DFT results

crystal  symmetry  functional  result
Cl3Mn8O10  P1  r²SCAN+U  Bader volume averaged over Mn sites 9.0 Å³; Bader volume averaged over O sites 12.8 Å³; Bader volume averaged over Cl sites 27.7 Å³
ScMgHf2N  P4/mmm  r²SCAN  Bader volume averaged over Sc sites 12.9 Å³; Bader volume averaged over Mg sites 6.6 Å³; Bader volume averaged over Hf sites 27.9 Å³; Bader volume averaged over N sites 13.6 Å³
AgAl3Gd2  R-3m  r²SCAN  Bader volume averaged over Gd sites 19.5 Å³; Bader volume averaged over Ag sites 25.5 Å³; Bader volume averaged over Al sites 19.6 Å³
MoRu6Sc5  Immm  r²SCAN  Bader volume averaged over Sc sites 9.8 Å³; Bader volume averaged over Mo sites 14.6 Å³; Bader volume averaged over Ru sites 21.3 Å³